Calculated properties

Si0.5Ge0.5(100), with OH on each dimer's Si and H on its Ge, on alternate sides of the row, etch step (*GeH)(*Si)2Si(OH) + HCl(g) → (*GeH)(*Si)2SiCl + H2O(g) (HCl replacing OH), at the Si that starts bonded to O at 1.66, Si at 2.35, Si at 2.36 and Ge at 2.47 Å, whose 1.66 Å bond breaks, 1.22 nm² cell
functional: transition-state theory on RPBE//r2SCAN+rVV10
remark: r2SCAN+rVV10 missed its lab check on barriers; one random arrangement of the alloy
log10 of the reaction rate per free site in s⁻¹ from the gas phase at 1 Torr and 25 °C: -12.9
log10 of the reaction rate per free site in s⁻¹ from the gas phase at 1 Torr and 250 °C: -6.4
log10 of the reaction rate per free site in s⁻¹ from the gas phase at 1 Torr and 600 °C: -2.8

gaseous WHF5, name: pentafluorohydridotungsten
functional: binary-encounter-Bethe (BEB) theory on G0W0 levels//ωB97X-D3(BJ)
remark: not checked against measurements
total electron ionization cross section at 15 eV: 0.102 Å²
total electron ionization cross section at 20 eV: 1.42 Å²
total electron ionization cross section at 30 eV: 4.59 Å²
total electron ionization cross section at 50 eV: 7.96 Å²
total electron ionization cross section at 70 eV: 9.45 Å²
total electron ionization cross section at 100 eV: 10.2 Å²

single Hf-for-Si substitution 3.4 Å under the mixed Si–Ti termination of TiSi(210), axes b < c < a
functional: rev-vdW-DF2
remark: this method missed its lab check on pure metals
substitutional formation energy E$_{form}$ (Hf supplied by solid hafnium, Si removed to solid silicon): 3.60 eV
segregation energy E$_{seg}$ with respect to the same type of site at a depth of 5.0 Å (negative if this site is favoured): 0.21 eV

a-HfO$_2$/a-Al$_2$O$_3$ stack, O atom (bonded to 4 Al at 1.84 to 1.90 Å; 4.4 Å from the defect's centre; 3.5 Å into the amorphous Al2O3 from the interface) at an O vacancy (charge +2; 5.1 Å into the amorphous Al2O3 from the interface) in a stack
functional: r2SCAN ΔSCF on HSE06 geometries
remark: atoms' shifts narrowly missed their lab check; one small model of the interface; includes a wider rearrangement of the stack
O 1s XPS peak shift toward higher binding energy from the average position inside the amorphous Al$_2$O$_3$ before the defect is introduced: 2.06 eV